crystal  system  method  remark  result
amorphous Ga-Zn oxide (Ga:Zn = 1:2)  O atom (bonded to 4 Zn; 2.85 Å from the defect) at an O vacancy holding one H (charge -1; as H on metal; the missing O was bonded to 1 Ga and 3 Zn; nearest metals Zn at 1.3 Å, Ga at 1.7 Å, Zn at 2.0 Å, Zn at 2.1 Å and Zn at 3.2 Å)  DFT (r2SCAN)  such values missed their lab check; a learned potential made the glass; it may ionize in a larger cell; metals trap two of the electrons, and in HSE06 such forms are almost never as stable as charge +1  ¹⁷O quadrupolar coupling constant C_Q 5.79 MHz; η_Q 0.11
Zn in place of Si near the interface of amorphous SiO₂ atop amorphous InGaZnO₄ in model 2  5.7 Å into the amorphous SiO2 from interface 2, at a site bonded to 4 O, Fermi level at the VBM of amorphous InGaZnO4, against hcp Zn and Si  hybrid DFT (HSE06)  one site in one model; not converged with the cell's size; a hybrid's energy for a metal is a doubtful reference; not checked against measurements  E_f (q = 0) 8.58 eV
substrate-free Hf₀.₅Zr₀.₅O₂ film with a thickness of 3 cation layers, cut parallel to the (111) plane of the polar Pca21 crystal  polar axis c, Hf and Zr in alternate planes, with 4 × (O replaced by 2 F) on each face per 45 Å² cell  r²SCAN+rVV10  not checked against measurements; includes the effect of the field from its faces' net charge; it may have no barrier to the lower form; only metastable  half the slab's total excess 2D stress along the 7.14 Å lattice vector (tensile positive) -0.47 N/m; surface excess stress per side of the slab, at right angles to the 7.14 Å cell axis (negative if compressive) -0.50 N/m; magnitude of the excess shear stress per face along the 7.14 Å cell edge 0.13 N/m
a free-standing (11-20) film of 7 cation layers cut from hexagonal (P-3m1) La2O3  indexed on a 3.9 × 3.9 × 6.1 Å cell, bare  one-shot HSE06 on r²SCAN+rVV10 orbitals and geometries  this method missed its lab check; the k-mesh can miss a band edge  depth of the bulk valence band maximum below the average of the two surface vacuum levels 5.08 eV